Computed values

orthorhombic Fe14AlSi [Cmmm] by r2SCAN -> density of states within about 0.4 eV of the Fermi level 0.614 states/eV per atom, spin polarisation near the Fermi level -37.81 %, largest spin moment on one atom 2.831 μB
Ca2MgMoO6 [P-1], on the lattice of Sr2MgMoO6 by r2SCAN -> onset of strong absorption (10 per μm) 3.153 eV, reflectance at 589 nm 18.19 %, refractive index at 589 nm 2.487, extinction coefficient at 589 nm 0.000, refractive index at 193 nm 1.874, extinction coefficient at 193 nm 0.048
monoclinic Sr3CaNi4O8 [Pm] by rigid-ion Morse (force field) -> bulk modulus 109 GPa
tetragonal SrAu4As4 [I4/m] by PET-MAD-S 1.6 (machine-learned potential) -> lowest optical phonon at the zone centre (negative if imaginary) 47.50 cm⁻¹
MoAlOF2 [P4/mmm], on the lattice of MoInOF2 by MS0 (remark: doubtful) -> largest spin moment on one atom 0.957 μB
orthorhombic K2Li4SbAs [Pmm2], +2.25% biaxial strain in (001), no Poisson relaxation by DD-r²SCANH -> computed band gap 1.75 eV
hexagonal Zr4RuAlC2 [P-6m2] by SCAN -> density of states within about 0.2 eV of the Fermi level 0.606 states/eV per atom
trigonal Hf2Ni3CuGa2 [P3m1], -1.5% strain applied along the [0001] axis by PET-OMat-S (machine-learned potential) -> volume 14.5 Å³/atom
monoclinic PtV2S6 [C2/m], -1% strain applied along the [010] axis by HSE06+D3(BJ) -> computed band gap 0.00 eV
Sr2CuO2I [R-3m] by PBEsol -> volume 23.4 Å³/atom
tetragonal YPdAl5 [P4/mmm], +1% strain applied along the [100] axis by rVV10 -> volume 18.7 Å³/atom
orthorhombic Ag5Al6 [Immm], at 3 GPa by r2SCAN -> volume 16.4 Å³/atom
Pt2NiAl3 [P-4m2] by LAK -> volume 16.8 Å³/atom
trigonal Cd2SeTe [P3m1] by r2SCAN -> transverse speed of sound in a polycrystal 1.588 km/s, elastic Debye temperature 167.6 K
elpasolite cesium silver bismuth bromide, (111) biaxial strain, ε = +1% by PBEsol -> volume 35.3 Å³/atom
cubic Ba2SrIrSe6 [Fm-3m] by SevenNet-l3i5 (machine-learned potential) (remark: without LO-TO splitting) -> highest zone-center phonon frequency 240 cm-1